{"formula": "stannite CZGeS", "sg": "I-42m", "xc": "HSE06", "computed widest gap near the Fermi level [eV]": 1.705, "computed gap between filled and empty levels [eV]": 1.705, "measured": "band gap 2.25 eV (stannite, 300 K, direct)"}
{"formula": "trilead tetraoxide (Pb3O4)", "sg": "Pbam", "case": "lead-site beryllium (Be_{Pb}) (site 2 of 2), 1 out of 12", "xc": "r²SCAN", "lattice constant b [Å]": 10.08, "lattice constant c [Å]": 3.417, "mean distance from the doped site to its 6 nearest neighbours [Å]": 2.175, "change in volume per atom [%]": -0.950}
{"formula": "MoCrAs2P2", "sg": "Cm", "xc": "r²SCAN", "mean distance from As to its 6 nearest neighbours [Å]": 2.554, "mean distance from P to its 6 nearest neighbours [Å]": 2.533}
{"formula": "CdHg2Te3", "sg": "Pmm2", "case": "I substituting for Te (site 2 of 4), 1 in 12", "xc": "SCAN+rVV10", "remark": "doubtful", "substitution energy [eV]": -0.08}
{"formula": "NaZrS2", "sg": "R-3m", "case": "(11-20) surface plane, 7.2 Å thick film", "xc": "r²SCAN", "mean distance to the nearest neighbour [Å]": 2.570, "distance between the film's outermost nuclei [Å]": 5.824, "shortest distance between two atoms [Å]": 2.459}
{"formula": "Hf3O", "sg": "P6322", "case": "(11-20) surface plane, 5.5 Å thick film", "xc": "r²SCAN", "work function [eV]": 3.16}
{"formula": "InGaSb2", "sg": "Pmc21", "case": "(110) surface plane, 7.7 Å thick film", "xc": "GGA-PBEsol", "ionization energy [eV]": 4.59}
{"formula": "Mn2Rh6B", "sg": "Fm-3m", "case": "(111) surface plane, 4.5 Å thick film", "xc": "PBEsol+DMFT", "largest lasting moment of a d shell in the paramagnet [μB]": 4.150, "largest instantaneous moment of a d shell [μB]": 4.232}
{"formula": "Ca5Y3S8", "sg": "R-3m", "case": "calcium-site hafnium (Hf_{Ca}) (site 1 of 3), 1 out of 10", "xc": "LDA", "remark": "doubtful: it includes the strain energy of another functional's geometry", "substitution energy [eV]": 2.24}
{"formula": "A15 niobium-three-tin", "sg": "Pm-3n", "case": "niobium-site titanium (Ti_{Nb}), 1 out of 24", "xc": "r²SCAN", "remark": "doubtful: the cells may differ in a second way, such as a distortion that only some of them made, so their differences needn't come from the stated change", "mean distance from the doped site to its 14 nearest neighbours [Å]": 3.076}
{"formula": "BaIrAlO6", "sg": "P312", "case": "(11-20) surface plane, 7.6 Å thick film", "xc": "r2SCAN+D3(BJ)", "ionization energy [eV]": 5.98}
{"formula": "IrTe5", "sg": "C2/m", "case": "(010) surface plane, 10.2 Å thick film", "xc": "MS1", "remark": "doubtful: it includes the strain energy of another functional's geometry", "surface energy [J/m2]": 0.58}
{"formula": "La3As2S", "sg": "P-3m1", "case": "(11-20) surface plane, 12.8 Å thick film", "xc": "HSE06", "computed band gap [eV]": 0.00}
{"formula": "AgAl2Te4", "sg": "P-42m", "case": "neutral vacant silver site (Va_{Ag}), 28-atom cell, chemical potentials of the pure elements", "xc": "HSE06", "remark": "doubtful: it includes the strain energy of another functional's geometry", "defect formation energy [eV]": -0.68}
{"formula": "Mg2Y3In", "sg": "P4/mmm", "case": "(110) surface, 8.0 Å film", "xc": "GGA-PBEsol", "surface energy [J/m2]": 1.05}
{"formula": "MgSc2In", "sg": "Cmcm", "xc": "HSE06", "density of states within about 0.4 eV of the Fermi level [states/eV per atom]": 0.537}
{"formula": "InGa5As3Sb3", "sg": "Pmm2", "case": "neutral arsenic antisite on the antimony site (As_{Sb}) (site 1 of 3), periodic cell with 24 atoms", "xc": "HSE06", "computed widest gap near the Fermi level [eV]": 0.387, "computed gap between filled and empty levels [eV]": 0.387}
{"formula": "Fr2Ag4Cu2Te3S", "sg": "Cm", "xc": "HSE06", "remark": "doubtful: it relaxed to a cell whose proportions differ from the given one's by over 8%", "computed band gap [eV]": 2.81}
{"formula": "Y2RhNi3Ga4", "sg": "C222", "case": "Co substituting for Ni (4-fold site), 1 in 9", "xc": "GGA-PBEsol", "substitution energy [eV]": 0.40}
{"formula": "LiRaFeF6", "sg": "P312", "case": "(11-20) surface plane, 10.6 Å thick film", "xc": "HSE06", "surface energy [J/m2]": 0.46}
{"formula": "Ba8Mg4AsO11", "sg": "C2", "xc": "r²SCAN", "lattice constant a [Å]": 6.126, "lattice constant b [Å]": 11.35, "lattice constant c [Å]": 13.37}
{"formula": "BaAl2Ti2O8", "sg": "P-3", "xc": "GGA-PBEsol", "remark": "without LO-TO splitting", "top optical phonon [cm-1]": 998}
{"formula": "Ca2ZrO4", "sg": "Pbam", "case": "(010) surface plane, 4.9 Å thick film", "xc": "WC", "ionization energy [eV]": 4.54}
{"formula": "K2SnBr4", "sg": "C2/m", "case": "(100) surface plane, 12.4 Å thick film", "xc": "HISS", "computed smallest direct gap [eV]": 4.072}